r2SCAN run on Zr(SO4)2 (Pnma) finished: mean Bader charge on zirconium atoms = 2.87 e, mean Bader charge on sulfur atoms = 4.16 e, mean Bader charge on oxygen atoms = -1.40 e
r2SCAN+rVV10 run on SnAg3Ba2Sb4 (No. 115) finished: mean Bader charge on barium atoms = 1.34 e, mean Bader charge on silver atoms = -0.23 e, mean Bader charge on tin atoms = 0.07 e, mean Bader charge on antimony atoms = -0.51 e
r2SCAN run on GaInAg2Ba (No. 44) finished: mean Bader charge on barium atoms = 1.28 e, mean Bader charge on silver atoms = -0.46 e, mean Bader charge on indium atoms = -0.07 e, mean Bader charge on gallium atoms = -0.30 e
r2SCAN run on CdLi4O3 (No. 166) finished: mean Bader charge on lithium atoms = 0.87 e, mean Bader charge on cadmium atoms = 1.18 e, mean Bader charge on oxygen atoms = -1.56 e
r2SCAN+rVV10 run on La5Se6 (No. 12) finished: mean Bader charge on lanthanum atoms = 1.66 e, mean Bader charge on selenium atoms = -1.38 e
r2SCAN+rVV10 run on CuRhMg2Ba4 (No. 187) finished: mean Bader charge on barium atoms = 0.74 e, mean Bader charge on magnesium atoms = 0.84 e, mean Bader charge on rhodium atoms = -2.58 e, mean Bader charge on copper atoms = -2.03 e
r2SCAN run on Pt4Y3Ge13 (No. 9) finished: mean Bader charge on yttrium atoms = 1.75 e, mean Bader charge on platinum atoms = -1.15 e, mean Bader charge on germanium atoms = -0.05 e
r2SCAN run on niobium(V) oxynitride (No. 12) finished: mean Bader charge on niobium atoms = 2.68 e, mean Bader charge on oxygen atoms = -1.19 e, mean Bader charge on nitrogen atoms = -1.50 e
r2SCAN+rVV10 run on TeSe (No. 225) finished: mean Bader charge on tellurium atoms = 0.29 e, mean Bader charge on selenium atoms = -0.29 e
r2SCAN run on YPd4Al3 (R-3m) finished: mean Bader charge on yttrium atoms = 1.80 e, mean Bader charge on palladium atoms = -1.76 e, mean Bader charge on aluminum atoms = 1.75 e
r2SCAN run on NiCoTi4 (No. 123) finished: mean Bader charge on titanium atoms = 0.79 e, mean Bader charge on cobalt atoms = -1.44 e, mean Bader charge on nickel atoms = -1.43 e
r2SCAN+rVV10 run on C32H40Cl4N2Pd (No. 2) finished: mean Bader charge on nitrogen atoms = -1.00 e, mean Bader charge on hydrogen atoms = 0.07 e, mean Bader charge on palladium atoms = 0.63 e, mean Bader charge on carbon atoms = 0.02 e, mean Bader charge on chlorine atoms = -0.57 e